{"compound": "reaction Rh(cod)(Cp)* → Rh(cyclo[CCHCHCHCH])(cod)* + H* on Rh(111) precovered with 7.6 O per nm²", "system": "1.57 nm² cell, cod: 1,5-cyclooctadiene", "method": "r2SCAN+rVV10//rev-vdW-DF2", "remark": "the same calculation in rev-vdW-DF2 missed its lab check on clean surfaces' barriers; the layer has a lower arrangement that the search missed; the layer rearranges into a higher form than its reference, and a lower one may exist; the search may have missed a lower arrangement of the layer; any barrier to entering the layer is left out; the slab's lower magnetic state isn't used", "energy of the transition state relative to the gas-phase reactant [eV]": -1.11}
{"compound": "dissociation of adsorbed MoF5 into adsorbed MoF4 and F on Al-precovered Mo(110) (14.3 Al atoms per nm²)", "system": "A = 1.12 nm²", "method": "r2SCAN+rVV10//rev-vdW-DF2", "remark": "the same calculation in rev-vdW-DF2 missed its lab check on clean surfaces' barriers", "energy of the transition state relative to the gas-phase reactant [eV]": -4.20, "energy of the transition state less that on the clean surface, both relative to the gas [eV]": 0.24}
{"compound": "reaction Ru(cod)(CO)3* → Ru(cod)(CO)2* + CO* on Ru(0001) precovered with 7.5 NH per nm²", "system": "1.59 nm² cell, cod: 1,5-cyclooctadiene", "method": "rev-vdW-DF2", "remark": "this method missed its lab check on clean surfaces' barriers; the layer has a lower arrangement that the search missed", "energy of the transition state relative to the gas-phase reactant [eV]": -3.08}
{"compound": "HCOOH* → COOH* + H* on Cp-precovered Ir(111) (1.9 Cp/nm²)", "system": "A = 1.61 nm²", "method": "rev-vdW-DF2", "remark": "this method missed its lab check on clean surfaces' barriers; the layer has a lower arrangement that the search missed; any barrier to entering the layer is left out", "energy of the transition state relative to the gas-phase reactant [eV]": -0.12}